rev-vdW-DF2 run on the reaction HCOOH* → CHOH* + O* on Rh(211) precovered with 5.6 Cl per nm², 1.07 nm² cell (remark: the barrier may be too high, as the path starts above the reactants' lowest state) finished: O-C distance in the transition state (breaking bond) = 2.02 Å, magnitude of the transition state's imaginary frequency (rigid slab) = 273 cm-1, net Bader charge on the adsorbate in the transition state = -0.46 e, zero-point correction to the forward barrier = -0.05 eV